First-principles data

## α-quartz SiO2 in P3221, Zr on Si's site next to a vacancy of Si, in its lowest form at each charge
DFT-HSE06 results
remark: not checked against measurements
change in formation energy at a hydrostatic volume change of -1.5% (charge 0): 9 meV
change in formation energy at a hydrostatic volume change of +1.5% (charge 0): -10 meV
change in formation energy at -2% biaxial strain in the (001) plane (charge 0): 109 meV
change in formation energy at +2% biaxial strain in the (001) plane (charge 0): -143 meV
change in formation energy at -1% strain under uniaxial stress along [100] in the most favourable orientation (charge 0): 13 meV
change in formation energy at +1% strain under uniaxial stress along [100] in the most favourable orientation (charge 0): -61 meV

## diamond cubic Si in Fd-3m, Ag on Si's site next to interstitial H, in its lowest form at each charge
DFT-HSE06 results
change in formation energy at a hydrostatic volume change of -1.5% (charge +1, Fermi level at the valence band top): 86 meV
change in formation energy at a hydrostatic volume change of +1.5% (charge +1, Fermi level at the valence band top): -89 meV
change in formation energy at -2% biaxial strain in the (001) plane in the most favourable orientation (charge +1, Fermi level at the valence band top): 13 meV
change in formation energy at +2% biaxial strain in the (001) plane in the most favourable orientation (charge +1, Fermi level at the valence band top): -235 meV
change in formation energy at -1% strain under uniaxial stress along [110] in the most favourable orientation (charge +1, Fermi level at the valence band top): 16 meV
change in formation energy at +1% strain under uniaxial stress along [110] in the most favourable orientation (charge +1, Fermi level at the valence band top): -95 meV

## GaN (gallium nitride), indium-vacancy pair (InGa–VN), most stable configuration of each charge state
DFT-HSE06 results
remark: not checked against measurements
change in formation energy at a hydrostatic volume change of -1.5% (charge 0): 78 meV
change in formation energy at a hydrostatic volume change of +1.5% (charge 0): -86 meV
change in formation energy at -2% biaxial strain in the (001) plane (charge 0): -63 meV
change in formation energy at -1% strain under uniaxial stress along [100] in the most favourable orientation (charge 0): -18 meV
change in formation energy at +1% strain under uniaxial stress along [100] in the most favourable orientation (charge 0): -14 meV

## rhombohedral AlLaO3, fluorine-magnesium pair (FO–MgAl), most stable configuration of each charge state
DFT-HSE06 results
remark: rough, as the host's stress is far from linear; the supercell may bias an open shell's anisotropy; not checked against measurements
change in formation energy at a hydrostatic volume change of -1.5% (charge +2, Fermi level at the valence band top): 172 meV
change in formation energy at a hydrostatic volume change of +1.5% (charge +2, Fermi level at the valence band top): -176 meV
change in formation energy at +2% biaxial strain in the (001) plane (charge +2, Fermi level at the valence band top): -380 meV
change in formation energy at -1% strain under uniaxial stress along [100] in the most favourable orientation (charge +2, Fermi level at the valence band top): 214 meV
change in formation energy at +1% strain under uniaxial stress along [100] in the most favourable orientation (charge +2, Fermi level at the valence band top): 12 meV